Computed values

When FeNiSe2 (space group P-3m1, No. 164) is calculated with DFT (PBEsol), the K0 is 148 GPa. When neutral interstitial H (H_{i}) in SiGe (space group Imm2, No. 44) (32 atoms/cell) is calculated with DFT-LDA, the calculated energy separation between the highest filled and lowest empty states is 0.000 eV. We ran DFT (PBE) on B substituting for C (B_{C}) in rock-salt titanium(IV) carbide (space group Fm-3m, No. 225) (1 out of 27) (remark: doubtful) and found that its energy of substitution is 1.11 eV. When a two-dimensional structure of InSbTe3 is calculated with PBE0@PBE (remark: doubtful), the electron affinity is 4.53 eV. When ZnHgSeTe (space group R3m, No. 160) is calculated with PET-MAD-S 1.6+D3(BJ) (machine-learned potential), the cell volume per atom is 28.4 A^3/atom. We ran DFT (PBE) on the (11-20) surface of MgCdZn2S4 (space group P3m1) (6.0 Å film) and found that its calculated energy gap is 2.48 eV. When a neutral Al-on-As antisite defect (Al_{As}) in Al2AsP (space group P-4m2, No. 115) (32 atoms/cell) is calculated with vdW-DF-cx (remark: doubtful: the moment doesn't fit the electron count, so bands are partly filled on this k-mesh), the total magnetization of the cell is 1.666 μB and the maximum atom-resolved spin moment is 0.478 μB. We ran MACE-MPA-0 (machine-learned potential) on ScGaBi2O6 (space group R3, No. 146) and found that its K0 is 91 GPa. We ran MS2 on the (100) surface of niobium diphosphide (NbP2) (space group C2/m, No. 12) (slab thickness = 15.4 Å) and found that its work function is 3.65 eV. We ran DFT (PBE) on RuNiGe2 (space group Pmn2_1, No. 31) (remark: doubtful) and found that its GH is 82.72 GPa, its Hill Young's modulus EH is 212.1 GPa, its Poisson's ratio (Hill) is 0.282, its longitudinal sound velocity vl (polycrystalline) is 5.573 km/s, its aggregate shear-wave velocity VS is 3.072 km/s and its Debye temperature ΘD from the average sound velocity is 418.5 K. When the (110) surface of MgZnO2 (space group P4/mmm, No. 123) (slab thickness = 4.3 Å) is calculated with PBEsol+U, the calculated energy gap is 1.88 eV. In the lab, Mg0.5Zn0.5O (alloy) shows a band gap of 4.5 eV (film, metastable solid solution). We ran DFT (PBEsol) on Ga4AlN5 (space group I-4) and found that its electron effective mass m* is 0.20 m_e. We ran DFT (PBE) on a neutral Se-on-Te antisite defect (Se_{Te}) (next to 2 Bi and 4 Sb) in a sheet of BiSbSe2Te (20 atoms/cell) and found that its electron affinity is 4.63 eV. We ran DFT-LDA on Nb2W2S5Te2Se (space group Pm, No. 6) (remark: doubtful: it includes the strain energy of another functional's geometry) and found that its alloy formation enthalpy from the Pm parent compounds Nb2W2S5Se3 and Nb2W2S5Te3 is 0.224 meV/atom. We ran DFT (PBEsol) on a neutral Ge-on-Sn antisite defect (Ge_{Sn}) (site 2 of 3) in Sn5Ge7 (space group C2, No. 5) (24-atom supercell, Sn-rich conditions) (remark: doubtful: the reference from which the result counts may be unsound) and found that its defect formation energy is -0.09 eV. When the (001) surface of BaSn (space group Cmcm, No. 63) (slab thickness = 4.7 Å) is calculated with DFT (PBE), the average nearest-neighbor distance is 3.238 Å, the vertical distance between the film's topmost and bottommost nuclei is 2.609 Å and the minimum distance between any two atoms is 2.840 Å.